{"compound": "CuPRu", "space_group": "F-43m", "system": "fixed RuPdP cell", "method": "HSEsol", "calculated bandgap [eV]": 0.00}
{"compound": "CNO2Sc4", "space_group": "I4/mmm", "method": "r²SCAN", "calculated bandgap [eV]": 0.00}